First-principles data

HSE06 run on cubic O₃Sc₂, point defect Se_O (remark: this charge state isn't settled) finished: minimum Se–O interatomic distance in charge state +6 = 1.70 angstrom, magnitude of the Se displacement from its lattice site for defect charge +6 = 2.17 angstrom, minimum Se–O interatomic distance in charge state +4 = 1.75 angstrom, magnitude of the Se displacement from its lattice site for defect charge +4 = 1.78 angstrom, minimum Se–O interatomic distance in charge state +2 = 1.82 angstrom, magnitude of the Se displacement from its lattice site for defect charge +2 = 0.78 angstrom
DD-RSH-CAM run on yttrium aluminum garnet (Al₅O₁₂Y₃), point defect Se_O finished: minimum Se–O interatomic distance in charge state +6 = 1.67 angstrom, magnitude of the Se displacement from its lattice site for defect charge +6 = 1.22 angstrom, minimum Se–O interatomic distance in charge state +4 = 1.72 angstrom, magnitude of the Se displacement from its lattice site for defect charge +4 = 1.17 angstrom, minimum Se–O interatomic distance in charge state +2 = 1.79 angstrom, magnitude of the Se displacement from its lattice site for defect charge +2 = 0.73 angstrom